DFT results

Crystal & Space group & Method & Remark & net spin moment [μ_B/atom] \\
\hline
In2Ga7AlAs10 & P1 & r²SCAN+rVV10 & - & 0.0 \\
tetragonal BaP$_2$Ru$_2$ & I4/mmm & r2SCAN meta-GGA & - & 0.0 \\
trigonal Ge$_2$Rh$_2$Zn & P-3m1 & r2SCAN meta-GGA & - & 0.0 \\
trigonal AlS$_6$Ti$_2$ & P-31m & vdW-DF3-opt2 & - & 0.0 \\
monoclinic BiCuO$_9$Sr$_2$Ti$_2$ & Cc & r2SCAN meta-GGA & - & 0.0 \\
rhombohedral ordered OsSe$_{0.25}$S$_{1.75}$ & R3 & r2SCAN meta-GGA & - & 0.0 \\
SrTiN2 & P4/nmm & r2SCAN meta-GGA & - & 0.0 \\
MgNi6SnN2 & Fm-3m & r2SCAN meta-GGA & - & 0.0 \\
AgNi2SnTe2 & P63/mmc & r2SCAN meta-GGA & - & 0.0 \\
rhombohedral GaPd$_2$Sn$_3$ & R3m & r2SCAN meta-GGA & - & 0.0 \\
triclinic BCa$_{15}$O$_{48}$ScSe$_{15}$ & P1 & r²SCANh & - & 0.0 \\
Ca2CdF6 & P-62m & r²SCAN+rVV10 & - & 0.0 \\
triclinic C$_{12}$FrN$_{12}$O$_{11}$Rb$_{11}$S & P1 & r²SCANh & - & 0.0 \\
hexagonal Cd$_5$In$_9$Ni$_{21}$Sb$_7$ & P-6 & r2SCAN meta-GGA & the magnetic order is undecided & 0.0 \\
trigonal tin diiodide & P-3m1 & r²SCAN+rVV10 & - & 0.0 \\
Sr2AlHF6 & Pnma & r²SCAN+rVV10 & - & 0.0 \\